According to r2SCAN, CaLaPuN₃ in #11 has a theoretical band gap with SOC of 0.25 eV.